DFT results

At the GGA-PBEsol level, cubic MnAgCuAl (#216) ((001) in-plane biaxial strain of -2%) shows a magnetic moment per atom of 0.9 μB per atom.
According to GGA-PBEsol, tetragonal CoNi₂Pd (#123) (keeping the CoPt₂Pd lattice) has an orbital moment m_orb of the most strongly magnetic element of 0.105 μ_B.